Calculated properties

Within r2SCAN + Boltzmann transport, hexagonal MoP (molybdenum monophosphide) in P-6m2 (remark: this method missed its lab check) is found to have a phonon-limited resistivity at 295 K (along a) of 12.2 μΩ cm, a phonon-limited resistivity at 295 K (along c) of 8.99 μΩ cm and a phonon-limited resistivity at 295 K (averaged over directions) of 10.9 μΩ cm.
the gas-phase dissociation Mo(NMe2)3 → Mo(NMe2)2 + NMe2 was studied in B2GP-PLYP-D3(BJ)//ωB97X-D3(BJ) (remark: not checked against measurements), where its bond dissociation energy at 0 K equals 3.25 eV.
Within DD-RSH-CAM, the F_i defect in 2H-tungsten(IV) sulfide in P63/mmc (remark: a lower state may be missing; this method missed its lab check) is found to have a transition level above valence band (+1/-1) of 0.13 eV and a transition level below conduction band (+1/-1) of 1.49 eV.
Within DD-r2SCAN + one-dimensional multiphonon theory with HSE06 coupling, In on Hf's site next to a vacancy of O in monoclinic HfO2 in P21/c (on the O site with 3 Hf neighbours at a mean 2.08 Å, net spin 1 μB at charge +2 and 0 μB at charge +1) (remark: the host also self-traps holes; from an extrapolated curve; such values missed their lab check badly, and real capture can be far faster) is found to have a direct multiphonon capture cross-section at 300 K (hole capture at charge +1) of 1.5e-17 cm².
the gas-phase dissociation Ta(NtBu)(NEtMe)3 → Ta(NEtMe)3 + NtBu was studied in r2SCAN-D4//ωB97X-D3(BJ) (remark: not checked against measurements), where its bond dissociation energy at 0 K equals 6.16 eV.
Within r²SCAN, an O atom (bonded to 1 In and 3 Zn; 2.92 Å from the defect) at an O vacancy holding one H (charge +1; as H on metal; the missing O was bonded to 2 In and 2 Zn; nearest metals In at 2.1 Å, Zn at 2.2 Å, Zn at 2.6 Å, In at 2.6 Å and Zn at 3.3 Å) in amorphous In-Zn oxide (In:Zn = 2:1) (remark: not checked against measurements; a learned potential made the glass; without the cell's charged background, about 0.2 eV higher per unit of positive charge; with the core hole its sign may differ) is found to have an initial-state O 1s binding-energy shift (relative to its element's mean in the defect-free film) of 0.01 eV and an initial-state O 1s binding-energy shift (relative to the same atom without the defect) of -0.16 eV.
the aqueous cleavage of the Si-Si bond of SiH(OSiH3)2-SiH3 (a cluster model of silicon's native oxide) by F⁻ (3 further explicit waters, etchant at 1 mol/L, an alternative to the lowest path found, associative path) was studied in r2SCAN-D4/SMD//B3LYP-D4 (remark: this method missed its lab check; rough, as a constrained structure stands in for a saddle), where its Gibbs energy barrier at 25 °C (largest rise from the reactants or any minimum reached first) equals 55.6 kJ/mol.
Within r2SCAN on r2SCAN+rVV10 geometries, a surface Ru atom (bonded to 6 Al and 4 Ru, and to O and N of the adsorbate; 0.1 Å above the adsorbate-free surface's top heavy atom) beside intact adsorbed Co(CO)3(NO) on bare RuAl(110) (coverage 1.00 per nm²) (remark: at best metastable, as a reacted form is lower) is found to have a Bader charge of Ru (ground state) of -1.24 e and a Bader charge of Ru (with the core hole, counting its charge) of -1.16 e.
Within optB88-vdW//r2SCAN+rVV10, the reaction MoOF4 → MoOF3* + F* at a full inhibitor layer of acetylacetone (enol) (bound by Hacac + NH2* → C5H7O2* + NH3; 3.4 per nm²), less one molecule per cell, on a-Si3N4 with 4.3 NH2/nm² and 4.3 NH/nm² (1.16 nm² cell) (remark: not checked against measurements; its edge-sharing tetrahedra may be unusually reactive; one patch of a glass that a learned potential made; other bonds change too; the slab has a lower form) is found to have a reaction energy (from the separated reactants to the adsorbed products) of -1.35 eV.
Within r2SCAN+rVV10, the reaction N-H* + InMe3 → N-InMe2* + CH4 (first ligand exchange) on TiN(111), with a full layer of NH in the places of the next N (0.93 nm² cell) is found to have a zero-point correction to the activation barrier (from the adsorbed state) of -0.12 eV, a zero-point correction to the transition-state energy (relative to the separated reactants) of -0.12 eV, a zero-point correction to the adsorption energy before reaction of 0.01 eV and a zero-point correction to the reaction energy (from the separated reactants to the separated products) of -0.02 eV.
Within r2SCAN ΔSCF on r2SCAN+rVV10 geometries, a C atom (bonded to 3 H and O; one of 5 alike) of gaseous pentamethoxotantalum (Ta(OMe)5) (isolated molecule) (remark: its lab check passed, but lacked some of these elements) is found to have a core-level C 1s binding energy (from the vacuum level, calibrated to one measured line) of 291.82 eV, a core-level C 1s binding-energy shift (relative to C bonded to 4 H in gaseous CH4) of 0.98 eV, an initial-state part of the C 1s shift (relative to C bonded to 4 H in gaseous CH4) of 1.63 eV and a final-state (screening) part of the C 1s shift (relative to C bonded to 4 H in gaseous CH4) of -0.65 eV.
The band of the symmetric Ge-H stretch of GeH3 bonded to Ge (one mode per cell) at the reacting site after the step GeH4(g) + Cl* → GeH3* + HCl(g) (at a surface Ge atom next to Si) on Cl-terminated Si(001)-(2×1) (2.4 nm² cell) was studied in GGA-PBEsol (remark: not checked against measurements; the product may have lower forms), where its infrared intensity (per cell, field normal to the surface) equals 13 km/mol.